First-principles data

| formula | space group | functional | result |
|---|---|---|---|
| YZn₅ | P6/mmm, hexagonal | DFT (r2SCAN) | mean Y on-site force constant 89 N/m; mean Zn on-site force constant 91 N/m |
| KBePO₄ | Pna2₁, orthorhombic | DFT (r2SCAN) | mean K on-site force constant 38 N/m; mean Be on-site force constant 253 N/m; mean P on-site force constant 1072 N/m; mean O on-site force constant 377 N/m |
| C15 ZrZn₂ | - | DFT (r2SCAN) | mean Zr on-site force constant 120 N/m; mean Zn on-site force constant 97 N/m |
| Sn₂MoF₈ | P1̄, triclinic | r²SCAN+U+rVV10 | mean Sn on-site force constant 142 N/m; mean Mo on-site force constant 572 N/m; mean F on-site force constant 111 N/m |
| Sb₄Se₃S₃ | Pmc2₁, orthorhombic | r²SCAN+rVV10 | mean Sb on-site force constant 101 N/m; mean Se on-site force constant 93 N/m; mean S on-site force constant 86 N/m |
| Bi6MnTe10 | R-3m | r²SCAN+rVV10 | mean Bi on-site force constant 73 N/m; mean Mn on-site force constant 44 N/m; mean Te on-site force constant 68 N/m |
| Nb3O7F | Cm | DFT (r2SCAN) | mean Nb on-site force constant 494 N/m; mean O on-site force constant 242 N/m; mean F on-site force constant 114 N/m |
| AgGa₅S₈ | P4̄2m, tetragonal | DFT (r2SCAN) | mean Ag on-site force constant 51 N/m; mean Ga on-site force constant 180 N/m; mean S on-site force constant 151 N/m |